Relaxed structures from a DFT study of these cases:
- an N vacancy with added 2 H near the interface of Al2O3 on Al0.25Ga0.75N(0001)
- an N vacancy near the interface of Al2O3 on Al0.25Ga0.75N(0001)

They can include metastable forms and reference structures, such as a clean host or a free molecule. Learned potentials proposed many of the starting structures, and made any amorphous part.

A periodic cell (Al71Ga56H6N74O79, charge +4, net moment 1 μB), relaxed in r2SCAN:
286
Lattice="11.4785 0 0 -0.4415 11.47 0 -0.3357 -0.4538 23.5157" pbc="T T T"
N 5.582 3.197 0.011
N 3.48 0.915 0.05
N 2.535 3.999 0.055
N 7.875 5.512 0.081
N 0.8 10.104 0.075
N 0.36 1.691 0.213
N 8.748 2.419 0.183
N 10.971 4.793 0.207
N 4.72 6.313 0.217
N 6.93 8.619 0.187
N 6.542 0.187 0.32
N 1.748 7.09 0.278
N 10.059 7.851 0.324
N 3.955 9.363 0.255
N 9.119 10.941 0.32
Al 5.187 1.469 0.737
Ga 2.167 2.208 0.747
Ga 7.377 3.74 0.713
Ga 10.492 2.997 0.813
Ga 4.316 4.487 0.752
Ga 1.262 5.265 0.826
Ga 6.556 6.787 0.785
Ga 2.563 10.625 0.79
Ga 10.954 11.347 0.82
Al 8.293 0.73 0.894
Ga 9.587 6.024 0.857
Al 3.497 7.598 0.853
Ga 0.366 8.356 0.864
Ga 8.679 9.109 0.899
Al 5.677 9.855 0.868
N 5.184 1.396 2.67
N 2.163 2.172 2.709
N 10.532 2.963 2.743
N 7.409 3.725 2.689
N 4.325 4.485 2.707
N 6.541 6.793 2.734
N 3.412 7.559 2.735
N 2.563 10.665 2.737
N 8.258 0.68 2.767
N 1.265 5.299 2.767
N 9.629 6.012 2.79
N 0.411 8.299 2.799
N 8.744 9.087 2.815
N 5.676 9.889 2.75
N 10.963 11.366 2.759
Al 6.521 0.177 3.333
Al 3.457 0.929 3.333
Ga 5.65 3.196 3.314
Ga 2.567 3.974 3.35
Ga 4.769 6.279 3.34
Ga 3.889 9.356 3.347
Ga 0.379 1.686 3.367
Ga 8.745 2.47 3.361
Ga 10.972 4.744 3.391
Ga 7.845 5.5 3.366
Al 1.703 7.041 3.381
Ga 10.087 7.805 3.391
Ga 6.972 8.571 3.399
Ga 0.817 10.105 3.4
Ga 9.18 10.883 3.393
N 6.55 0.154 5.232
N 3.426 0.875 5.26
N 0.334 1.699 5.33
N 8.804 2.461 5.315
N 5.667 3.201 5.272
N 2.566 3.962 5.303
N 7.835 5.521 5.317
N 4.82 6.29 5.302
N 1.689 7.014 5.282
N 10.064 7.814 5.342
N 3.868 9.356 5.3
N 9.204 10.815 5.349
N 10.952 4.688 5.351
N 7.02 8.531 5.352
N 0.846 10.099 5.352
Ga 8.318 0.661 5.895
Ga 5.214 1.411 5.855
Ga 2.118 2.181 5.914
Al 10.523 2.942 5.939
Ga 7.44 3.714 5.909
Ga 4.344 4.491 5.877
Ga 1.242 5.237 5.946
Ga 9.627 6.004 5.915
Al 6.554 6.777 5.903
Ga 3.457 7.546 5.905
Ga 0.371 8.296 5.934
Al 8.763 9.058 5.915
Ga 5.668 9.835 5.884
Al 2.577 10.592 5.892
Ga -0.062 -0.107 5.954
N 5.208 1.406 7.819
N 4.294 4.46 7.827
N 6.561 6.756 7.802
N 8.795 9.055 7.816
N 5.635 9.823 7.837
N 2.606 10.551 7.812
N -0.012 -0.083 7.945
N 8.336 0.672 7.855
N 2.094 2.201 7.929
N 10.523 2.877 7.861
N 7.466 3.661 7.872
N 1.272 5.19 7.936
N 9.641 5.978 7.868
N 3.465 7.567 7.872
N 0.383 8.272 7.905
Ga 3.443 0.883 8.322
Ga 6.561 0.142 8.42
Al 8.774 2.408 8.449
Ga 5.653 3.2 8.392
Ga 4.792 6.249 8.416
Ga 7.011 8.561 8.409
Al 3.915 9.317 8.419
Al 0.356 1.679 8.497
Al 2.6 3.953 8.456
Ga 10.926 4.689 8.496
Ga 7.872 5.478 8.465
Ga 1.715 7.002 8.501
Ga 10.084 7.75 8.496
Ga 0.851 10.043 8.498
Ga 9.217 10.839 8.452
O 3.373 0.8 10.309
N 8.793 2.406 10.344
N 5.607 3.219 10.333
N 3.934 9.354 10.319
N 6.557 0.122 10.364
N 2.669 3.941 10.398
N 7.846 5.471 10.438
N 4.796 6.207 10.36
N 7.015 8.615 10.352
N 9.269 10.822 10.418
N 0.354 1.681 10.515
N 10.885 4.652 10.48
N 1.735 6.957 10.51
N 10.096 7.702 10.463
N 0.923 10.001 10.542
Ga 7.409 3.654 10.9
Ga 1.224 5.137 10.912
Ga 6.54 6.805 10.938
Al 5.694 9.84 10.898
Ga -0.017 -0.178 10.963
Ga 5.346 1.449 11.038
Ga 2.152 2.205 10.954
Al 4.405 4.489 10.996
Ga 3.541 7.548 10.955
Ga 8.801 9.054 11.001
Al 2.681 10.548 11.002
Ga 8.338 0.622 11.062
Al 10.436 2.913 11.065
Ga 0.362 8.149 11.125
Ga 9.56 5.958 11.186
H 8.392 0.525 12.589
O 5.519 9.871 12.64
H 0.655 10.024 12.595
O 7.164 3.212 12.697
O 6.591 7.239 12.725
O 2.877 10.964 12.733
H 2.945 0.882 12.752
O 2.604 1.883 12.784
O 4.633 4.55 12.809
O 0.993 4.895 12.767
O 3.907 7.478 12.777
O 9.106 8.911 12.847
O 10.223 3.02 12.892
O -0.002 10.6 13.018
O 9.084 6.085 13.084
O 0.258 7.828 13.089
Al 8.132 7.603 13.531
Al 4.445 10.912 13.625
Al 5.558 3.121 13.712
Al 5.356 8.324 13.655
Al 8.524 2.921 13.822
Al 0.031 3.822 13.844
Al 4.063 6.004 13.761
Al 0.897 6.346 13.816
O 5.531 1.046 14.099
Al 10.477 9.024 14.126
Al 2.712 2.338 14.506
O 8.451 1.325 14.61
O 2.467 6.074 14.61
Al 0.914 11.107 14.591
O 6.959 8.53 14.704
O -0.26 5.322 14.849
O 4.453 9.585 14.804
Al 9.334 5.75 14.907
O 5.058 6.812 14.946
O 0.1 0.768 14.965
O 1.148 3 14.951
O 4.085 3.345 14.969
O 9.623 7.623 15.049
O 6.708 3.138 15.058
O 9.055 4.006 15.075
O 9.314 10.234 15.129
O 2.757 0.664 15.225
O 0.574 9.507 15.239
Al 9.862 0.507 15.275
Al 6.78 1.249 15.402
O 7.541 5.93 15.613
Al 7.807 9.636 15.815
Al 6.462 7.285 16.027
Al 7.436 4.233 16.246
Al 2.549 6.479 16.338
O 6.932 11.054 16.3
Al 0.405 1.949 16.415
O 2.674 8.214 16.543
Al 4.098 9.21 16.459
O 10.131 1.564 16.666
Al 4.341 3.796 16.709
Al -0.104 5.193 16.73
O 0.819 6.7 16.755
Al 0.913 8.723 16.835
O 9.737 5.87 16.878
Al 3.196 0.693 17.038
O 6.184 1.653 17.006
Al 9.494 7.641 16.977
O 7.865 8.293 16.982
O 5.289 8.063 17.208
O 0.279 3.566 17.315
O 5.889 4.492 17.3
O 3.19 5.138 17.287
O 3.808 10.731 17.316
O 10.682 8.85 17.395
O 1.42 0.853 17.497
O 3.632 2.366 17.451
O 8.497 3.862 17.69
Al 6.954 0.407 17.861
Al 9.325 2.38 17.964
O 1.503 9.645 18.361
O 8.383 1.061 18.636
Al 9.042 5.385 18.622
Al 5.05 7.652 18.93
Al 1.454 -0.212 19.037
O 9.621 7.202 18.967
Al 5.922 4.655 19.128
O 10.783 4.986 19.122
Al 10.198 9.222 19.091
O 5.797 10.783 19.057
O 3.251 0.526 19.191
Al 0.287 3.458 19.241
O 8.625 10.086 19.246
Al 4.011 10.566 19.232
O -0.685 10.952 19.223
O 10.546 2.151 19.254
Al 3.493 2.356 19.277
O 2.139 3.583 19.329
Al 2.907 5.282 19.254
O 4.633 5.973 19.284
O 1.643 6.576 19.345
O 3.71 8.745 19.319
Al 9.794 0.416 19.546
O 7.548 5.201 19.63
Al 1.931 8.357 19.602
O 4.969 3.239 19.681
Al -0.219 6.63 19.741
Al 7.03 9.716 19.729
O 6.471 8.096 19.795
O 0.089 8.428 20.027
O 1.574 -0.368 20.989
O 3.319 2.145 21.236
O 0.463 3.591 21.15
O 3.056 5.071 21.166
O 3.886 10.607 21.153
O 9.351 0.593 21.284
O 6.791 2.005 21.251
O 10.714 6.209 21.42
O 2.032 8.579 21.396
Al 5.378 2.924 21.545
O 8.971 3.803 21.461
O 5.826 4.762 21.464
O 7.172 9.772 21.502
Al 7.618 5.112 21.58
O 7.989 6.904 21.618
O 4.814 7.603 21.602
O 9.977 9.216 21.603
Al 3.084 0.36 21.681
Al 2.184 3.588 21.677
Al 0.452 9.518 21.667
Al 8.391 2.071 21.822
Al 6.609 8.057 21.757
Al 10.585 4.446 21.884
Al 4.465 5.863 21.88
Al 3.66 8.959 21.908
Al 9.603 7.473 22.022
Al 8.723 10.441 22.017
H -0.003 1.218 22.707
H 6.26 -0.286 22.811
H 1.396 6.662 22.773

A periodic cell (Al71Ga56H6N74O79, charge +3), relaxed in r2SCAN:
286
Lattice="11.4785 0 0 -0.4415 11.47 0 -0.3357 -0.4538 23.5157" pbc="T T T"
N 3.486 0.916 0.044
N 5.587 3.198 0.013
N 2.541 4 0.053
N 7.881 5.513 0.08
N 0.806 10.105 0.073
N 0.364 1.692 0.21
N 8.752 2.419 0.182
N 10.975 4.793 0.198
N 4.721 6.315 0.217
N 6.933 8.618 0.184
N 6.546 0.188 0.316
N 1.751 7.092 0.276
N 10.062 7.852 0.325
N 3.958 9.362 0.252
N 9.123 10.94 0.322
Al 5.191 1.471 0.735
Ga 2.173 2.209 0.743
Ga 7.381 3.741 0.713
Ga 10.496 2.999 0.81
Ga 4.321 4.488 0.753
Ga 1.265 5.266 0.822
Ga 6.559 6.787 0.785
Ga 2.568 10.628 0.787
Ga 10.959 11.348 0.82
Al 8.296 0.73 0.893
Ga 9.592 6.024 0.854
Al 3.499 7.6 0.854
Ga 0.369 8.359 0.865
Ga 8.681 9.109 0.901
Al 5.679 9.856 0.866
N 5.185 1.401 2.665
N 2.165 2.177 2.703
N 10.534 2.968 2.739
N 7.411 3.731 2.686
N 4.326 4.49 2.705
N 6.541 6.801 2.731
N 3.413 7.567 2.734
N 5.676 9.895 2.746
N 2.565 10.671 2.733
N 8.257 0.685 2.764
N 1.267 5.306 2.761
N 9.631 6.018 2.786
N 0.412 8.305 2.798
N 8.743 9.092 2.815
N 10.964 11.371 2.757
Al 6.52 0.183 3.334
Al 3.458 0.935 3.334
Ga 5.651 3.2 3.315
Ga 2.568 3.979 3.35
Ga 4.769 6.286 3.341
Ga 0.382 1.692 3.368
Ga 8.746 2.474 3.361
Ga 10.974 4.75 3.39
Ga 7.846 5.508 3.365
Al 1.704 7.047 3.382
Ga 10.087 7.812 3.392
Ga 6.969 8.58 3.403
Ga 3.891 9.363 3.352
Ga 0.82 10.111 3.402
Ga 9.179 10.89 3.397
N 6.545 0.166 5.228
N 3.424 0.884 5.253
N 0.335 1.708 5.326
N 8.803 2.469 5.308
N 5.665 3.21 5.266
N 2.564 3.969 5.297
N 10.952 4.699 5.344
N 7.833 5.536 5.311
N 4.818 6.302 5.299
N 1.688 7.024 5.28
N 10.061 7.827 5.34
N 3.867 9.369 5.301
N 9.198 10.826 5.349
N 7.013 8.548 5.353
N 0.844 10.11 5.351
Ga 8.307 0.671 5.905
Ga 5.208 1.421 5.868
Ga 2.12 2.187 5.921
Al 10.522 2.951 5.935
Ga 7.438 3.726 5.905
Ga 4.343 4.5 5.878
Ga 1.242 5.245 5.948
Ga 9.626 6.014 5.915
Al 6.55 6.792 5.905
Ga 3.456 7.56 5.91
Ga 0.37 8.307 5.939
Al 8.758 9.069 5.919
Ga 5.664 9.856 5.903
Al 2.575 10.607 5.9
Ga -0.066 -0.098 5.958
N 5.195 1.423 7.817
N 10.523 2.892 7.847
N 4.289 4.476 7.816
N 6.556 6.778 7.799
N 8.785 9.068 7.816
N 2.599 10.566 7.812
N -0.022 -0.073 7.943
N 8.32 0.688 7.857
N 2.091 2.211 7.923
N 7.471 3.68 7.852
N 1.271 5.201 7.933
N 9.642 5.993 7.862
N 3.461 7.587 7.872
N 0.379 8.284 7.905
N 5.626 9.854 7.853
Ga 3.442 0.894 8.367
Al 8.772 2.426 8.439
Ga 5.655 3.213 8.407
Ga 4.787 6.261 8.416
Ga 6.997 8.586 8.421
Al 3.906 9.339 8.434
Ga 6.538 0.184 8.483
Al 0.351 1.692 8.495
Al 2.602 3.96 8.455
Ga 10.924 4.701 8.495
Ga 7.867 5.496 8.457
Ga 1.713 7.014 8.504
Ga 10.077 7.765 8.497
Ga 0.847 10.056 8.505
Ga 9.201 10.855 8.454
O 3.275 0.779 10.311
N 8.8 2.429 10.321
N 5.636 3.268 10.302
N 3.915 9.378 10.332
N 6.524 0.186 10.416
N 2.671 3.942 10.393
N 7.851 5.51 10.422
N 4.786 6.231 10.352
N 6.994 8.646 10.362
N 9.249 10.835 10.414
N 0.335 1.696 10.493
N 10.886 4.667 10.478
N 1.73 6.965 10.508
N 10.084 7.719 10.461
N 0.898 10.002 10.547
Ga -0.037 -0.16 10.944
Ga 2.143 2.201 10.944
Ga 7.417 3.687 10.87
Ga 1.233 5.139 10.906
Ga 6.529 6.826 10.932
Al 5.675 9.892 10.916
Al 4.422 4.495 10.984
Ga 3.538 7.566 10.961
Ga 8.784 9.071 11.004
Al 2.654 10.564 11.029
Ga 8.318 0.654 11.054
Al 10.432 2.922 11.055
Ga 0.352 8.153 11.119
Ga 9.557 5.973 11.18
Ga 5.383 1.579 11.327
H 8.453 0.583 12.581
H 0.599 10.017 12.56
O 7.23 3.252 12.669
O 6.581 7.238 12.726
O 5.484 9.859 12.655
H 2.844 0.876 12.757
O 2.426 1.831 12.8
O 4.633 4.577 12.789
O 1.006 4.885 12.761
O 3.895 7.469 12.783
O 9.091 8.906 12.849
O 2.799 10.918 12.793
O 10.24 3.007 12.886
O -0.054 10.574 13.015
O 9.077 6.084 13.079
O 0.246 7.814 13.082
Al 8.121 7.597 13.528
Al 5.537 3.033 13.596
Al 5.34 8.309 13.658
Al 4.404 10.872 13.667
Al 8.535 2.895 13.808
Al 0.046 3.804 13.828
Al 4.064 5.987 13.753
Al 0.895 6.338 13.806
Al 10.473 9.019 14.118
O 5.514 0.89 14.298
Al 2.692 2.321 14.492
Al 0.941 11.087 14.536
O 8.467 1.31 14.629
O 2.462 6.07 14.605
O 6.952 8.515 14.715
O -0.27 5.304 14.827
O 4.418 9.514 14.813
O 4.055 3.33 14.935
Al 9.319 5.728 14.894
O 0.119 0.735 14.978
O 1.137 2.996 14.97
O 6.669 3.105 15.001
O 5.052 6.783 14.955
O 9.627 7.607 15.047
O 9.041 3.982 15.074
O 9.314 10.213 15.14
O 2.747 0.658 15.229
O 0.593 9.496 15.227
Al 9.878 0.485 15.283
Al 6.799 1.236 15.441
O 7.543 5.905 15.611
Al 7.806 9.617 15.831
Al 6.46 7.256 16.023
Al 7.421 4.182 16.209
Al 2.553 6.465 16.33
Al 0.414 1.931 16.416
O 6.957 11.032 16.357
Al 4.103 9.19 16.477
O 2.679 8.193 16.581
O 10.145 1.539 16.682
Al 4.339 3.784 16.662
Al -0.098 5.175 16.69
O 0.82 6.681 16.737
Al 0.921 8.719 16.823
O 9.749 5.849 16.877
Al 3.207 0.684 17.012
Al 9.506 7.622 16.963
O 7.874 8.265 16.988
O 6.327 1.718 17.065
O 5.3 8.048 17.215
O 0.277 3.562 17.319
O 5.882 4.485 17.267
O 3.189 5.119 17.276
O 3.822 10.728 17.321
O 3.687 2.34 17.442
O 10.692 8.835 17.386
O 1.445 0.865 17.517
O 8.494 3.845 17.682
Al 6.999 0.407 17.896
Al 9.329 2.367 17.97
O 1.511 9.643 18.36
Al 9.045 5.365 18.606
O 8.415 1.052 18.688
Al 5.059 7.641 18.933
Al 1.473 -0.213 19.039
O 9.632 7.189 18.961
Al 5.93 4.639 19.085
Al 10.211 9.21 19.078
O 5.811 10.781 19.074
O 3.27 0.52 19.218
Al 0.298 3.453 19.235
O 10.769 4.964 19.157
Al 2.916 5.271 19.238
Al 4.026 10.563 19.236
O -0.666 10.939 19.221
O 10.568 2.142 19.259
Al 3.517 2.348 19.265
O 2.155 3.569 19.319
O 4.643 5.96 19.271
O 1.647 6.565 19.336
O 3.72 8.739 19.321
O 8.645 10.072 19.259
Al 9.83 0.414 19.564
O 7.545 5.192 19.62
Al 1.936 8.348 19.592
O 4.986 3.237 19.679
Al -0.22 6.617 19.737
Al 7.045 9.706 19.731
O 6.477 8.091 19.801
O 0.095 8.418 20.023
O 1.583 -0.371 20.993
O 3.343 2.15 21.239
O 0.479 3.586 21.15
O 3.064 5.069 21.159
O 3.899 10.597 21.159
O 9.374 0.59 21.3
O 6.794 1.994 21.26
O 10.727 6.211 21.426
O 2.038 8.571 21.39
Al 5.383 2.923 21.543
O 8.974 3.798 21.458
O 5.83 4.756 21.481
O 7.185 9.765 21.505
Al 7.619 5.107 21.571
O 7.997 6.898 21.615
O 4.819 7.595 21.6
O 9.99 9.211 21.612
Al 3.099 0.36 21.671
Al 2.198 3.586 21.675
Al 0.459 9.513 21.664
Al 8.397 2.066 21.822
Al 6.615 8.051 21.757
Al 10.594 4.444 21.87
Al 4.471 5.856 21.88
Al 3.665 8.952 21.905
Al 9.611 7.47 22.022
Al 8.735 10.434 22.02
H -0.001 1.217 22.705
H 6.262 -0.285 22.807
H 1.398 6.666 22.771

A periodic cell (Al71Ga56H6N74O79, charge +5), relaxed in HSE06:
286
Lattice="11.4785 0 0 -0.4415 11.47 0 -0.3357 -0.4538 23.5157" pbc="T T T"
N 5.578 3.197 0.021
N 3.477 0.913 0.057
N 2.531 3.996 0.061
N 7.871 5.51 0.091
N 0.798 10.105 0.083
N 0.359 1.691 0.225
N 8.746 2.418 0.196
N 10.97 4.792 0.214
N 4.718 6.312 0.221
N 6.927 8.619 0.194
N 6.539 0.187 0.335
N 1.746 7.09 0.285
N 10.059 7.849 0.322
N 3.952 9.365 0.261
N 9.117 10.941 0.322
Al 5.183 1.468 0.742
Ga 7.374 3.737 0.717
Ga 2.167 2.206 0.752
Ga 10.491 2.996 0.818
Ga 4.311 4.487 0.753
Ga 1.261 5.266 0.828
Ga 6.553 6.788 0.784
Ga 2.561 10.626 0.794
Ga 10.951 11.347 0.821
Al 8.291 0.727 0.902
Ga 9.585 6.024 0.856
Al 3.495 7.598 0.854
Ga 0.365 8.355 0.863
Ga 8.679 9.108 0.895
Al 5.675 9.854 0.874
N 5.183 1.394 2.685
N 2.164 2.169 2.722
N 10.532 2.961 2.75
N 7.406 3.721 2.7
N 4.326 4.481 2.715
N 6.541 6.789 2.735
N 3.413 7.556 2.738
N 2.563 10.665 2.748
N 8.258 0.676 2.779
N 1.264 5.295 2.771
N 9.629 6.009 2.792
N 0.41 8.297 2.801
N 8.747 9.082 2.813
N 5.676 9.885 2.761
N 10.963 11.364 2.762
Al 6.521 0.173 3.335
Al 3.457 0.927 3.34
Ga 5.649 3.193 3.319
Ga 2.567 3.975 3.347
Ga 4.771 6.278 3.334
Ga 3.887 9.352 3.339
Ga 0.376 1.682 3.365
Ga 8.747 2.469 3.359
Ga 10.971 4.743 3.39
Ga 7.846 5.499 3.362
Al 1.701 7.039 3.377
Ga 10.088 7.801 3.387
Ga 6.978 8.564 3.391
Ga 0.815 10.101 3.396
Ga 9.183 10.875 3.388
N 6.553 0.15 5.252
N 3.433 0.874 5.291
N 0.332 1.695 5.332
N 8.806 2.457 5.319
N 5.668 3.195 5.296
N 2.566 3.964 5.304
N 7.838 5.515 5.318
N 4.822 6.286 5.302
N 1.689 7.011 5.282
N 10.067 7.808 5.342
N 7.028 8.521 5.348
N 3.869 9.346 5.297
N 9.211 10.808 5.348
N 10.952 4.684 5.355
N 0.845 10.095 5.352
Ga 8.337 0.656 5.882
Ga 5.224 1.408 5.861
Ga 2.106 2.19 5.898
Al 10.523 2.939 5.939
Ga 7.45 3.713 5.903
Ga 4.339 4.494 5.868
Ga 1.238 5.236 5.942
Ga 9.628 6.001 5.914
Al 6.558 6.768 5.897
Ga 3.456 7.538 5.896
Ga 0.372 8.292 5.929
Al 8.77 9.051 5.911
Ga 5.671 9.813 5.859
Al 2.576 10.574 5.876
Ga -0.058 -0.111 5.952
N 8.359 0.662 7.849
N 4.286 4.465 7.826
N 6.565 6.74 7.801
N 8.804 9.052 7.818
N 5.642 9.789 7.814
N 2.607 10.536 7.806
N 0.001 -0.086 7.949
N 5.22 1.399 7.906
N 2.087 2.206 7.926
N 10.522 2.872 7.867
N 7.472 3.658 7.877
N 1.269 5.189 7.935
N 9.644 5.974 7.87
N 3.463 7.558 7.867
N 0.386 8.268 7.904
Ga 3.404 0.872 8.233
Ga 6.616 0.073 8.354
Ga 5.662 3.254 8.357
Ga 4.794 6.254 8.413
Ga 7.026 8.538 8.399
Al 3.922 9.3 8.401
Al 0.353 1.676 8.501
Al 8.778 2.401 8.451
Al 2.593 3.959 8.457
Ga 10.927 4.685 8.495
Ga 7.883 5.476 8.47
Ga 1.714 6.999 8.499
Ga 10.092 7.744 8.496
Ga 0.85 10.032 8.498
Ga 9.239 10.829 8.458
N 6.569 0.071 10.334
O 3.441 0.822 10.294
N 8.783 2.394 10.35
N 7.032 8.598 10.342
N 3.949 9.335 10.3
N 5.579 3.204 10.361
N 2.661 3.949 10.401
N 7.841 5.45 10.443
N 4.804 6.195 10.358
N 9.283 10.821 10.429
Ga 5.293 1.386 10.452
N 0.369 1.678 10.53
N 10.881 4.649 10.477
N 1.735 6.958 10.508
N 10.104 7.696 10.465
N 0.943 10.007 10.541
Ga 7.406 3.639 10.925
Ga 1.211 5.147 10.919
Ga 6.549 6.794 10.943
Ga 3.542 7.534 10.949
Al 5.702 9.796 10.892
Ga 0.002 -0.182 10.989
Ga 2.144 2.23 10.982
Al 4.383 4.498 11.012
Ga 8.813 9.048 11.005
Al 2.707 10.53 10.98
Ga 8.344 0.613 11.067
Al 10.432 2.916 11.068
Ga 0.368 8.15 11.136
Ga 9.558 5.953 11.193
H 8.326 0.508 12.594
O 5.552 9.863 12.63
H 0.711 10.041 12.633
H 3.058 0.89 12.726
O 7.139 3.234 12.715
O 6.608 7.245 12.721
O 2.992 11.026 12.654
O 2.755 1.917 12.756
O 4.622 4.555 12.822
O 0.969 4.914 12.771
O 3.918 7.484 12.765
O 9.124 8.911 12.849
O 10.211 3.036 12.887
O 0.064 10.649 13.017
O 9.093 6.091 13.088
O 0.266 7.841 13.097
Al 8.144 7.606 13.538
Al 4.495 10.919 13.608
Al 5.372 8.323 13.654
Al 8.514 2.941 13.829
Al 5.565 3.175 13.76
Al 4.054 6.026 13.767
Al 0.886 6.353 13.834
Al 0.011 3.838 13.856
O 5.548 1.101 13.994
Al 10.471 9.015 14.149
Al 2.725 2.338 14.498
O 8.443 1.335 14.585
O 2.464 6.087 14.614
O 6.968 8.533 14.699
Al 0.866 11.123 14.652
O 4.473 9.608 14.797
O 1.15 2.987 14.913
O -0.258 5.33 14.87
Al 9.332 5.758 14.923
O 5.065 6.836 14.93
O 0.061 0.787 14.971
O 4.094 3.347 14.988
O 6.725 3.148 15.08
O 9.059 4.017 15.076
O 9.609 7.627 15.055
O 9.317 10.24 15.121
O 2.741 0.662 15.213
Al 9.829 0.513 15.29
O 0.545 9.509 15.252
Al 6.774 1.257 15.368
O 7.529 5.935 15.621
Al 7.817 9.634 15.807
Al 6.46 7.299 16.027
Al 7.435 4.25 16.269
Al 2.532 6.481 16.35
O 6.962 11.069 16.27
Al 0.39 1.952 16.414
Al 4.086 9.209 16.448
O 2.657 8.219 16.521
O 10.113 1.573 16.67
Al 4.332 3.796 16.736
Al -0.122 5.198 16.773
O 0.807 6.704 16.772
Al 0.899 8.716 16.847
O 9.718 5.876 16.877
Al 3.188 0.695 17.048
O 6.131 1.605 16.959
Al 9.479 7.643 17.003
O 7.854 8.302 16.981
O 5.274 8.062 17.204
O 0.283 3.559 17.305
O 5.886 4.478 17.322
O 3.188 5.148 17.293
O 3.787 10.723 17.309
O 10.667 8.852 17.406
O 1.409 0.839 17.479
O 3.614 2.369 17.463
O 8.496 3.868 17.698
Al 6.944 0.401 17.833
Al 9.316 2.385 17.971
O 1.489 9.637 18.365
O 8.366 1.062 18.623
Al 9.034 5.389 18.632
Al 5.041 7.658 18.931
Al 1.447 -0.218 19.036
O 9.611 7.196 18.965
O 5.789 10.781 19.036
O 10.8 5 19.076
Al 10.197 9.238 19.103
O 3.237 0.524 19.181
Al 0.284 3.46 19.24
Al 5.913 4.657 19.153
Al 4 10.564 19.226
O -0.695 10.966 19.226
O 10.531 2.161 19.256
Al 3.48 2.357 19.291
O 2.132 3.59 19.335
Al 2.903 5.287 19.268
O 4.628 5.978 19.292
O 3.699 8.747 19.319
O 8.621 10.092 19.264
O 1.64 6.582 19.354
Al 9.777 0.422 19.548
O 7.547 5.196 19.641
Al 1.923 8.359 19.612
O 4.956 3.239 19.698
Al -0.223 6.634 19.738
Al 7.018 9.727 19.736
O 6.455 8.11 19.801
O 0.079 8.427 20.034
O 1.569 -0.374 20.989
O 0.455 3.604 21.146
O 3.876 10.607 21.148
O 3.293 2.137 21.235
O 3.055 5.069 21.174
O 9.337 0.598 21.286
O 6.791 2.02 21.266
O 10.692 6.201 21.405
O 2.024 8.579 21.404
O 8.968 3.804 21.475
O 5.823 4.767 21.466
O 7.163 9.776 21.508
Al 5.38 2.932 21.554
Al 7.616 5.112 21.59
O 7.978 6.906 21.625
O 4.807 7.606 21.611
O 9.973 9.217 21.609
Al 3.075 0.355 21.683
Al 2.177 3.588 21.677
Al 0.448 9.52 21.674
Al 8.387 2.074 21.835
Al 6.6 8.061 21.761
Al 10.58 4.447 21.893
Al 4.461 5.866 21.883
Al 3.653 8.963 21.91
Al 9.595 7.473 22.018
Al 8.717 10.443 22.015
H -0.003 1.22 22.722
H 6.259 -0.289 22.828
H 1.402 6.664 22.782
